{"compound": "Mo2CP", "space_group": "P6_3/mmc", "system": "on the lattice of V2CP", "method": "HSE06", "theoretical E_gap [eV]": 0.00}
{"compound": "Ca2N2F", "space_group": "C2/c", "method": "r²SCAN", "theoretical E_gap [eV]": 0.00}
{"compound": "Ca2Pb3O8", "space_group": "C2/m", "method": "HISS", "theoretical E_gap [eV]": 3.08}
{"compound": "Tl2MnSnSe4", "space_group": "I-42m", "method": "LDA", "theoretical E_gap [eV]": 0.52}
{"compound": "Cd3HgZn2S6", "space_group": "P3m1", "method": "HSE06", "theoretical E_gap [eV]": 1.83}
{"compound": "Sb4Te4SeS3", "space_group": "P1", "method": "PBEsol", "theoretical E_gap [eV]": 0.00}
{"compound": "HgSbOSe", "space_group": "C2", "method": "r2SCAN0", "theoretical E_gap [eV]": 2.16}
{"compound": "ScNaSSe", "space_group": "R3m", "method": "LAK", "theoretical E_gap [eV]": 2.18}
{"compound": "zinc blende BeO", "lab value": "BeO (P63mc): band gap 10.6 eV", "method": "LDA", "theoretical E_gap [eV]": 6.75}
{"compound": "AgYTe2", "space_group": "R3m", "method": "B3LYP", "theoretical E_gap [eV]": 1.70}
{"compound": "ordered CaAs0.25P2.75", "space_group": "P1", "system": "-2% biaxial strain in the (100) plane", "method": "DSH", "theoretical E_gap [eV]": 1.90}
{"compound": "AlBN2", "space_group": "Pmc21", "method": "M05", "theoretical E_gap [eV]": 6.53}
{"compound": "ZnHfN2", "space_group": "P3m1", "method": "PBEsol", "theoretical E_gap [eV]": 2.29}
{"compound": "In3Al2P2Bi3", "space_group": "R3m", "system": "on the lattice of In3Al2P2Sb3", "method": "HISS", "theoretical E_gap [eV]": 0.00}
{"compound": "ordered Ge0.75Si0.25", "space_group": "P3m1", "system": "+1% biaxial strain in the (0001) plane", "method": "GFN1-xTB (tight binding)", "theoretical E_gap [eV]": 0.16}
{"compound": "CdSnBiSb", "space_group": "I2_12_12_1", "method": "mBJ", "theoretical E_gap [eV]": 0.00}
{"compound": "CaPb2WO6", "space_group": "C2/m", "method": "LDA", "theoretical E_gap [eV]": 1.93}
{"compound": "HfPtSSe3", "space_group": "P3m1", "method": "HSE06+D3(BJ)", "theoretical E_gap [eV]": 0.87}
{"compound": "Zr3SiO8", "space_group": "I-42m", "method": "r2SCAN+D3(BJ)", "theoretical E_gap [eV]": 4.53}
{"compound": "CsAcF4", "space_group": "P4/mmm", "system": "+3% uniaxial strain along [001]", "method": "HSE06", "theoretical E_gap [eV]": 7.83}
{"compound": "Li2Zn3Al", "space_group": "R-3m", "method": "vdW-DF", "theoretical E_gap [eV]": 0.00}
{"compound": "SiSe2", "space_group": "I4/mcm", "lab value": "SiSe2 (phase not stated): band gap 2.4 eV", "method": "SCAN", "theoretical E_gap [eV]": 1.97}
{"compound": "BN", "space_group": "Fmm2", "system": "+2% biaxial strain in the (010) plane", "lab value": "unstrained BN (hexagonal, P63/mmc): band gap 6.4 eV (approximate)", "method": "non-SCC DFTB+LJ (tight binding)", "theoretical E_gap [eV]": 3.67}
{"compound": "CuHg2GaTe4", "space_group": "I-42m", "method": "r2SCAN0", "theoretical E_gap [eV]": 1.29}